Computed values

hafnon (HfSiO<sub>4</sub>), interstitial In (In<sub>i</sub>) diffusion, path: the lowest for long-range travel along one line, charge +3 by hybrid DFT (HSE06) (remark: a rival form or path lies close; not checked against measurements) => lowest principal value of the saddle's elastic dipole less the ground state's orientation average (positive if it expands the crystal) -21.9 eV, middle principal value of the saddle's elastic dipole less the ground state's orientation average (positive if it expands the crystal) 4.9 eV, highest principal value of the saddle's elastic dipole less the ground state's orientation average (positive if it expands the crystal) 6.9 eV
alpha-quartz SiO2 in P3221, S migration by the vacancy mechanism, path: the lowest for long-range travel along one line, on O's site, paired with a vacancy of O, charge 0 by hybrid DFT (HSE06) (remark: a rival form or path lies close; not checked against measurements) => lowest principal value of the saddle's elastic dipole less the ground state's orientation average (positive if it expands the crystal) -12.8 eV, middle principal value of the saddle's elastic dipole less the ground state's orientation average (positive if it expands the crystal) 4.8 eV, highest principal value of the saddle's elastic dipole less the ground state's orientation average (positive if it expands the crystal) 7.8 eV
monoclinic ZrO2 in P21/c, N migration by the interstitial mechanism, path: the lowest for long-range travel within one plane, charge +3 by hybrid DFT (HSE06) (remark: not checked against measurements) => lowest principal value of the saddle's elastic dipole less the ground state's orientation average (positive if it expands the crystal) 0.3 eV, middle principal value of the saddle's elastic dipole less the ground state's orientation average (positive if it expands the crystal) 5.4 eV, highest principal value of the saddle's elastic dipole less the ground state's orientation average (positive if it expands the crystal) 14.4 eV
monoclinic HfO<sub>2</sub>, Sn–vacancy pair moving on the Hf sublattice, path: the lowest for long-range travel along one line, charge -4 by DFT (PBEsol) (remark: a rival form or path lies close; not checked against measurements) => lowest principal value of the saddle's elastic dipole less the ground state's orientation average (positive if it expands the crystal) -9.8 eV, middle principal value of the saddle's elastic dipole less the ground state's orientation average (positive if it expands the crystal) -1.9 eV, highest principal value of the saddle's elastic dipole less the ground state's orientation average (positive if it expands the crystal) 15.3 eV